DFT results

We ran r2SCAN meta-GGA on Pb2As3O6Br (space group P21/m) and found that its Pugh ratio (K/G) is 2.12, its compressional wave velocity is 2.81 km/s, its transverse elastic wave velocity vt is 1.51 km/s, its mean sound speed is 1.69 km/s, its Debye temperature θD is 188 K and its minimum lattice thermal conductivity is 0.45 W m⁻¹ K⁻¹.
We ran r2SCAN+U on Ni2V2O7 (space group C2/m) and found that its Pugh ratio (K/G) is 2.73, its compressional wave velocity is 6.87 km/s, its transverse elastic wave velocity vt is 3.41 km/s, its mean sound speed is 3.83 km/s, its Debye temperature θD is 500 K and its minimum lattice thermal conductivity is 1.5 W m⁻¹ K⁻¹.
We ran r2SCAN meta-GGA on YMgPt2Ga2 (space group P-3m1) (remark: metallic, and in good metals electrons carry most of the heat) and found that its Pugh ratio (K/G) is 2.94, its compressional wave velocity is 4.09 km/s, its transverse elastic wave velocity vt is 1.98 km/s, its mean sound speed is 2.23 km/s, its Debye temperature θD is 252 K and its minimum lattice thermal conductivity is 0.65 W m⁻¹ K⁻¹.
When γ-Na2BeF4 (space group Pnma) is calculated with r2SCAN meta-GGA, the Pugh ratio (K/G) is 1.90, the compressional wave velocity is 5.36 km/s, the transverse elastic wave velocity vt is 2.98 km/s, the mean sound speed is 3.32 km/s, the Debye temperature θD is 429 K and the minimum lattice thermal conductivity is 1.2 W m⁻¹ K⁻¹.
When La2RhIr3Si4 (space group P-4m2) is calculated with r2SCAN meta-GGA (remark: metallic, and in good metals electrons carry most of the heat), the Pugh ratio (K/G) is 1.46, the compressional wave velocity is 5.32 km/s, the transverse elastic wave velocity vt is 3.19 km/s, the mean sound speed is 3.52 km/s, the Debye temperature θD is 403 K and the minimum lattice thermal conductivity is 0.96 W m⁻¹ K⁻¹.
When Rb2MgBr4 (space group I4/mmm) is calculated with r2SCAN+rVV10, the Pugh ratio (K/G) is 2.37, the compressional wave velocity is 3.02 km/s, the transverse elastic wave velocity vt is 1.57 km/s, the mean sound speed is 1.75 km/s, the Debye temperature θD is 162 K and the minimum lattice thermal conductivity is 0.33 W m⁻¹ K⁻¹.
We ran r2SCAN+rVV10 on MgSn2Se4 (space group C2/m) and found that its Pugh ratio (K/G) is 1.71, its compressional wave velocity is 3.77 km/s, its transverse elastic wave velocity vt is 2.16 km/s, its mean sound speed is 2.40 km/s, its Debye temperature θD is 244 K and its minimum lattice thermal conductivity is 0.53 W m⁻¹ K⁻¹.
We ran r2SCAN meta-GGA on ordered YPd2In0.5Al0.5 (space group P-3m1) (remark: metallic, and in good metals electrons carry most of the heat) and found that its Pugh ratio (K/G) is 3.13, its compressional wave velocity is 4.47 km/s, its transverse elastic wave velocity vt is 2.12 km/s, its mean sound speed is 2.38 km/s, its Debye temperature θD is 263 K and its minimum lattice thermal conductivity is 0.67 W m⁻¹ K⁻¹.
When ScRu2IrC (space group P4/mmm) is calculated with r2SCAN meta-GGA (remark: metallic, and in good metals electrons carry most of the heat), the Pugh ratio (K/G) is 1.67, the compressional wave velocity is 6.52 km/s, the transverse elastic wave velocity vt is 3.76 km/s, the mean sound speed is 4.18 km/s, the Debye temperature θD is 523 K and the minimum lattice thermal conductivity is 1.4 W m⁻¹ K⁻¹.
We ran r2SCAN meta-GGA on Na2PtC2 (space group P-3m1) and found that its Pugh ratio (K/G) is 2.18, its compressional wave velocity is 4.30 km/s, its transverse elastic wave velocity vt is 2.29 km/s, its mean sound speed is 2.56 km/s, its Debye temperature θD is 291 K and its minimum lattice thermal conductivity is 0.72 W m⁻¹ K⁻¹.
We ran r2SCAN meta-GGA on K2Pd(CN)4 (space group P21/c) and found that its Pugh ratio (K/G) is 3.25, its compressional wave velocity is 3.12 km/s, its transverse elastic wave velocity vt is 1.46 km/s, its mean sound speed is 1.64 km/s, its Debye temperature θD is 179 K and its minimum lattice thermal conductivity is 0.45 W m⁻¹ K⁻¹.
We ran r2SCAN meta-GGA on ordered Sr0.75Ca0.25Al2 (space group R3m) (remark: metallic, and in good metals electrons carry most of the heat) and found that its Pugh ratio (K/G) is 1.30, its compressional wave velocity is 5.90 km/s, its transverse elastic wave velocity vt is 3.64 km/s, its mean sound speed is 4.01 km/s, its Debye temperature θD is 420 K and its minimum lattice thermal conductivity is 0.91 W m⁻¹ K⁻¹.
We ran r2SCAN meta-GGA on IrSiS (space group P21/c) and found that its Pugh ratio (K/G) is 1.65, its compressional wave velocity is 5.92 km/s, its transverse elastic wave velocity vt is 3.42 km/s, its mean sound speed is 3.80 km/s, its Debye temperature θD is 450 K and its minimum lattice thermal conductivity is 1.1 W m⁻¹ K⁻¹.
When MgCoGa (space group Imma) is calculated with r2SCAN meta-GGA (remark: metallic, and in good metals electrons carry most of the heat), the Pugh ratio (K/G) is 1.46, the compressional wave velocity is 5.86 km/s, the transverse elastic wave velocity vt is 3.51 km/s, the mean sound speed is 3.88 km/s, the Debye temperature θD is 472 K and the minimum lattice thermal conductivity is 1.2 W m⁻¹ K⁻¹.
When NbNi12Sb3 (space group P4/mmm) is calculated with r2SCAN meta-GGA (remark: metallic, and in good metals electrons carry most of the heat), the Pugh ratio (K/G) is 2.47, the compressional wave velocity is 5.52 km/s, the transverse elastic wave velocity vt is 2.83 km/s, the mean sound speed is 3.17 km/s, the Debye temperature θD is 407 K and the minimum lattice thermal conductivity is 1.2 W m⁻¹ K⁻¹.
When TbOCl (space group P4/nmm) is calculated with r2SCAN meta-GGA, the Pugh ratio (K/G) is 2.08, the compressional wave velocity is 4.51 km/s, the transverse elastic wave velocity vt is 2.44 km/s, the mean sound speed is 2.72 km/s, the Debye temperature θD is 315 K and the minimum lattice thermal conductivity is 0.79 W m⁻¹ K⁻¹.
When HfZr2Ni2Pd2As4 (space group Pm) is calculated with r2SCAN meta-GGA (remark: metallic, and in good metals electrons carry most of the heat), the Pugh ratio (K/G) is 2.23, the compressional wave velocity is 5.04 km/s, the transverse elastic wave velocity vt is 2.67 km/s, the mean sound speed is 2.98 km/s, the Debye temperature θD is 345 K and the minimum lattice thermal conductivity is 0.87 W m⁻¹ K⁻¹.
When HfZrC (space group C2/m) is calculated with r2SCAN meta-GGA (remark: metallic, and in good metals electrons carry most of the heat), the Pugh ratio (K/G) is 2.84, the compressional wave velocity is 4.64 km/s, the transverse elastic wave velocity vt is 2.27 km/s, the mean sound speed is 2.55 km/s, the Debye temperature θD is 296 K and the minimum lattice thermal conductivity is 0.77 W m⁻¹ K⁻¹.
We ran r2SCAN meta-GGA on PrTl3 (space group Pm-3m) (remark: metallic, and in good metals electrons carry most of the heat) and found that its Pugh ratio (K/G) is 2.49, its compressional wave velocity is 2.68 km/s, its transverse elastic wave velocity vt is 1.37 km/s, its mean sound speed is 1.53 km/s, its Debye temperature θD is 151 K and its minimum lattice thermal conductivity is 0.33 W m⁻¹ K⁻¹.
When V3SiC (space group Cmcm) is calculated with r2SCAN meta-GGA (remark: metallic, and in good metals electrons carry most of the heat), the Pugh ratio (K/G) is 1.84, the compressional wave velocity is 8.42 km/s, the transverse elastic wave velocity vt is 4.73 km/s, the mean sound speed is 5.26 km/s, the Debye temperature θD is 695 K and the minimum lattice thermal conductivity is 2.0 W m⁻¹ K⁻¹.
We ran r2SCAN+rVV10 on MgGa2Se4 (space group I-42m) and found that its Pugh ratio (K/G) is 2.07, its compressional wave velocity is 3.95 km/s, its transverse elastic wave velocity vt is 2.14 km/s, its mean sound speed is 2.39 km/s, its Debye temperature θD is 244 K and its minimum lattice thermal conductivity is 0.54 W m⁻¹ K⁻¹.
We ran r2SCAN meta-GGA on LaYC4 (space group C2/m) (remark: metallic, and in good metals electrons carry most of the heat) and found that its Pugh ratio (K/G) is 2.49, its compressional wave velocity is 5.74 km/s, its transverse elastic wave velocity vt is 2.94 km/s, its mean sound speed is 3.29 km/s, its Debye temperature θD is 394 K and its minimum lattice thermal conductivity is 1.0 W m⁻¹ K⁻¹.
We ran r2SCAN meta-GGA on Co2Ni8Pd (space group C2/m) (remark: metallic, and in good metals electrons carry most of the heat) and found that its Pugh ratio (K/G) is 2.21, its compressional wave velocity is 6.03 km/s, its transverse elastic wave velocity vt is 3.20 km/s, its mean sound speed is 3.58 km/s, its Debye temperature θD is 479 K and its minimum lattice thermal conductivity is 1.4 W m⁻¹ K⁻¹.
We ran r2SCAN+rVV10 on CoPt3O8 (space group R-3m) and found that its Pugh ratio (K/G) is 1.74, its compressional wave velocity is 4.13 km/s, its transverse elastic wave velocity vt is 2.35 km/s, its mean sound speed is 2.62 km/s, its Debye temperature θD is 347 K and its minimum lattice thermal conductivity is 0.97 W m⁻¹ K⁻¹.